First-principles data

crystal	symmetry	system	method	remark	result
monoclinic CsHF	C2/m, monoclinic	-	DFT-r2SCAN	-	wavenumber of the lowest-lying optical phonon at the Brillouin zone centre (negative if imaginary) 34.36 cm⁻¹; average high-frequency dielectric constant 2.060; zero-frequency electronic refractive index (directional average) 1.435
trigonal PdAuIn$_2$	P$\bar{3}$m1, trigonal	biaxial ε$_∥$ = +3%, (0001) plane	DFT-r2SCAN	-	V/N 22.1 Å³/atom
hexagonal HfCuGa	P$\bar{6}$m2, hexagonal	-	SCAN+rVV10	-	DOS within ~0.4 eV of E$_F$ 0.339 states/eV per atom
NiRhF6	R-3	+2.4% biaxial strain in the (0001) plane, other dimensions held	DFT-PBEsol	-	magnetic moment per atom 0.37 μB/atom
SrTiF5	C2/c	-	GW (G₀W₀@r2SCAN)	-	calculated E$_{gap}$ 4.93 eV
2H-TaS2	P63/mmc	-1.5% uniaxial strain along [1-100]	r2SCAN+D3(BJ)	-	DOS within ~0.2 eV of E$_F$ 0.743 states/eV per atom; elastic strain energy 2.529 meV atom⁻¹; tension-positive uniaxial stress -2.821 GPa
Mo3Zn	Pm-3n	-	mBEEF	-	V/N 14.7 Å³/atom
Sr2Pd	I4/mmm	-	DFT-r2SCAN	-	V/N 34.7 Å³/atom
tetragonal Pt$_2$AgGa	I4/mmm, tetragonal	-	PET-OMat-S (machine-learned potential)	without LO-TO splitting	highest optical phonon frequency at Γ 193 cm⁻¹
rhombohedral Hg$_4$SSe$_2$Te	R3m, rhombohedral	-	AM05	-	V/N 29.8 Å³/atom
NbWVO9	P3m1	-	DFT-PBEsol	doubtful	V/N 13.8 Å³/atom
Na4AuHCl2	P2/m	-	DFT-PBEsol	-	calculated minimum vertical band gap 2.144 eV